Simulation summary

According to r2SCAN on HSE06 geometries, Al on Ga's site next to Zn on Ga's site in beta-Ga2O3 (space group C2/m) (charge +1, spin 1, on the Ga site with 4 O at a mean 1.84 Å and the Ga site with 6 O at a mean 2.00 Å, about C1 symmetry, nucleus: O with 3 Ga at 1.87 to 2.03 Å, 3.91 Å from the atom with the most spin) (remark: in a test radical the isotropic part was over 25% off the all-electron value) has a ¹⁷O Fermi contact term of -31.6 MHz and a ¹⁷O dipolar hyperfine coupling T (A∥ = a_iso + 2T) of -21.9 MHz. At the optB86b-vdW on r2SCAN geometries level, dissolved Ca in CuAl2 (space group I4/mcm) (rich limits set by the pure elements or spontaneous vacancies, ignoring other compounds) (remark: the same calculation in r2SCAN missed its lab check; this route is in doubt) shows an equilibrium activation energy for diffusion by the Al vacancy mechanism, relative to its most stable site (Cu-rich limit) of 1.59 eV and an equilibrium Ea for Al-vacancy-assisted diffusion from the ground-state site, Al-rich of 1.83 eV. According to ωB97M-V//ωB97X-D3(BJ), the reactant complex of the gas-phase ligand exchange CuI + AlH(CH3)2 → CuH + Al(CH3)2I (singlet) (remark: not checked against measurements) has a ΔH(298 K) relative to separated reactants of -126.7 kJ/mol. According to PBEsol ΔSCF on r2SCAN+rVV10 geometries, an N atom (in NO; bonded to O, and to 2 Si of the surface) of reacted NO (inserted into a surface Si-Si bond) on dimerized Si(100) (2×1) with a monolayer of H, one on each dimer atom (surface concentration Γ = 0.85 nm⁻²) (remark: not checked against measurements; other products may be lower; less sure, as electrons probably drifted into a level that the hole pulls down) has a N 1s binding energy shift relative to N bonded to 3 H in gas-phase NH3 of -1.68 eV. According to HSE06 (relaxed in HSE06), interstitial H in amorphous In-Si-Zn oxide (In:Si:Zn = 3:1:2) (145-atom sample no. 1) (remark: a learned potential made the glass; the activation energy is too high, to judge by measurements on In-Ga-Zn oxides) has a long-range migration barrier from the lowest-energy site, charge state +1 of 1.28 eV. According to r2SCAN+rVV10, the band of the antisymmetric Si-N stretch of N bonded to three Si (mixed with the skeletal bend at Si bonded to three C and N; the higher in wavenumber of 2 such; one mode per cell) at the reacting site after the step SiMe3(NMe2) → SiMe3* + NMe2* on bare β-Si3N4(0001) (1.5 nm² cell) (remark: the product may have lower forms) has a mean bond length ⟨r⟩ of the stretching bonds of 1.749 Å, a bond-parallel Cartesian force constant k∥ between the two bonded atoms of 14.8 eV/Å² and a relative contribution of the named vibration to the band of 57 %. According to r2SCAN+rVV10, the reaction Mg-O-H* + InMe3 → Mg-O-InMe2* + CH4 (next cycle's ligand exchange; following O-H* + MgCp2 → O-Mg(C5H5)* + CpH and then O-Mg(C5H5)* + H2O → O-Mg(OH)* + CpH; the grafted Mg is bonded to two O and one OH of the surface) on α-cristobalite SiO2(101) with 4.9 single silanols per nm² (1.63 nm² cell) (remark: the reference surface relaxed to a lower form; the starting fragment isn't quite the equation's) has a zero-point correction to the barrier height measured from the adsorbed reactants of -0.12 eV, a zero-point energy correction to the transition-state energy relative to the separated reactants of -0.06 eV, a zero-point energy correction to the adsorption energy before reaction of 0.06 eV and a change in zero-point energy from isolated reactants to isolated products of 0.02 eV. According to DD-r2SCAN, the Mg_Zr-C_O complex in monoclinic zirconium oxide (ground-state configuration in each charge state) (remark: its two charges lie on unlike sites or axes; not checked against measurements) has an E(4+/2+) - E_VBM of 2.90 eV, a pressure coefficient of the (+4/+2) transition level relative to the valence band maximum of -31 meV/GPa and a rate of change with pressure of EC − ET for the (+4/+2) level of 33 meV/GPa. According to HSE, a V_N–F pair near the Si3N4/GaN heterointerface on the polar faces (5.1 Å into amorphous Si3N4 from interface 1 (Ga face, (0001), of GaN)) (remark: one site in one model; a metastable level; includes a wider rearrangement of the stack; this method missed its lab check) has an ε(+1/0) − E_VBM, GaN of 2.33 eV. According to PBEsol on HSE06 geometries, the S_O-Ba_Hf complex in m-hafnium dioxide (charge -1, spin 1/2, on the O site with 3 Hf at a mean 2.08 Å, about C1 symmetry, nucleus: O with 3 Hf at 2.06 to 2.25 Å and 1 S at 2.31 Å, 2.31 Å from the atom with the most spin) (remark: this charge is never the stable one) has a ¹⁷O Fermi contact term of -42.2 MHz, a ¹⁷O dipolar hyperfine coupling T (A∥ = a_iso + 2T) of -43.3 MHz, a ¹⁷O quadrupole coupling constant of -2.85 MHz and a Voronoi spin population of the atom of 0.270 electrons. According to transition-state theory with Eckart tunneling on PBE0-D3(BJ)//ωB97X-D3(BJ), the reaction of Ti(CH3O)I3 with CH3OH to form Ti(CH3O)2I2 and HI in the gas phase (remark: the same calculation in ωB97M-V missed its lab check on rates) has a log10 k at 100 °C (high-pressure limit, k in cm³ molecule⁻¹ s⁻¹) of -15.1, a log10 k at 200 °C (high-pressure limit, k in cm³ molecule⁻¹ s⁻¹) of -14.9, a log10 k at 300 °C (high-pressure limit, k in cm³ molecule⁻¹ s⁻¹) of -14.8 and a log10 k at 400 °C (high-pressure limit, k in cm³ molecule⁻¹ s⁻¹) of -14.6. According to r²SCAN, Mg impurity at the (21-31) twin boundary of hcp Ru (segregation site: most open Ru, boundary area per solute atom = 0.93 nm²) (remark: this method missed its lab check) has a solute binding energy relative to a substitutional site in bulk Ru, negative if bound of -0.77 eV.